DFT results

rev-vdW-DF2 predicts that the reaction chain-C6* → 2 CCC* on Ni/Si-terminated NiSi(111) (chain-C6: a chain of bare carbon atoms) (remark: this method missed its lab check; the surface itself rearranges; the barrier may be too low, as DFT didn't follow the whole path) has an activation barrier from the adsorbed reactant of 1.57 eV.

r2SCAN with HSE06 band edges gives an interstitial Au atom (Au_i) in ZB gallium monoarsenide (remark: a lower state may be missing; spin-orbit coupling matters here, and is left out; less sure for a partly filled d or f shell) a transition level above valence band (+1/-1) of 1.16 eV and a transition level below conduction band (+1/-1) of 0.20 eV.

scalar-relativistic ωB97M-V predicts that an isolated pair of neutral He and Ge atoms (lowest electronic state found, relative to the separate atoms) (remark: not checked against measurements) has an interaction energy (2.2 Å apart) of 0.091 eV and an interaction energy (2.4 Å apart) of 0.027 eV.

r2SCAN+rVV10 gives the reaction Mo(PhEt)2 → C16H19Mo* + H* (by C-H scission; Mo(PhEt)2 = bis(ethylbenzene)molybdenum) at a full inhibitor layer of butanethiol (bound by BuSH → C4H9* + S* + ½ H2; 2.7 per nm²) on clean W(110) surface (surface cell area 1.48 nm²) (remark: not checked against measurements; a structure isn't fully relaxed; an unconfirmed saddle; the inhibitors move aside, over an unknown barrier) a transition-state energy (relative to the separated reactants) of 0.65 eV and a shift of the transition-state energy by the inhibitor (inhibited less uninhibited surface, each at its best site) of 4.55 eV.